Simulation summary

When ordered Mg0.4Cd0.6S [Imm2] (+2% biaxial strain in the (100) plane) is calculated with HISS, the theoretical band gap is 3.0 eV. When TiNbGe [Ima2] is calculated with PBEsol, the bulk modulus is 167 GPa. We ran PET-OMAD-S+D3(BJ) (machine-learned potential) on TeS2 (tellurium disulfide) [R-3m] (-3% biaxial strain in the (0001) plane) (remark: doubtful: it relaxed to a cell whose proportions differ from the given one's by over 8%) and found that its volume is 22 Å³ per atom. When AlSc4Zr [P4/mmm] is calculated with optB88-vdW, the theoretical band gap is 0.0 eV. When As2BaZr [P6_3/mmc] is calculated with r2SCAN, the formation energy is -1.3 eV per atom. We ran HSE06 on VIr [Cmcm] and found that its density of states within about 0.2 eV of the Fermi level is 0.141 states/eV per atom. When HfN2Nb [P6_3/mmc] is calculated with HSE06, the theoretical band gap is 0.0 eV. When LaPt2ScZn [I-4m2] (+3% biaxial strain in the (001) plane) is calculated with PET-OMAD-S (machine-learned potential) (remark: without LO-TO splitting), the highest zone-center phonon frequency is 234 cm⁻¹. When IrNiW2 [Pmmm] is calculated with WC, the volume is 14 Å³ per atom. We ran rev-vdW-DF2 on Hf2Se3Te3Ti [P3m1] (at 0.5 GPa) and found that its density of states within about 0.2 eV of the Fermi level is 0.285 states/eV per atom. We ran rMS-RPBEl on Cs2PoBr2Cl4 [I4/mmm] and found that its hole mass (harmonic mean over directions) is 2.992 m_e and its energy of mixing from Cs2PoBr6 and Cs2PoCl6 in the Fm-3m structure is 1.929 meV/atom. When IrSi2 [Pnnm] is calculated with HSE06, the formation energy is -0.5 eV per atom. When AlHfRh4Zn2 [P4/mmm] is calculated with PBEsol, the resistivity at 300 K is 8 μΩ cm. We ran r2SCAN on cubic pyrochlore calcium pyrotantalate and found that its lattice constant a is 10.43 Å, its density is 6.483 g/cm³ and its mean distance to the nearest neighbour is 2.051 Å. In the lab, it shows a = 10.42 Å (pyrochlore). When ordered Hf0.5Zr0.5SSe [P1] is calculated with LDA, the volume is 22 Å³ per atom. We ran rVV10 on beta-gallium(II) sulfide (+3.38% shear strain between [1-100] and [11-20]) and found that its energy relative to the unstrained cell is 3.059 meV/atom and its shear stress is 1.302 GPa.